Simulation summary

PBE0 predicts that glaserite-type K₁.₅Na₀.₅CrO₄ has a calculated band gap of 5.0 eV.
DFT-PBEsol predicts that silver metasilicate (Cmcm, No. 63) has a formation energy of -1.4 eV/atom.
DFT-PBE predicts that ordered Cd₀.₅Zn₀.₅Se (P3m1, No. 156) (+1% isotropic strain within the (0001) plane) has an energy relative to the unstrained cell of 1.326 meV/atom and a mean in-plane stress, positive in tension of 0.876 GPa.
DFT-PBEsol gives Cu₂NiSn (Amm2, No. 38) (-2% isotropic strain within the (001) plane) a calculated band gap of 0.0 eV.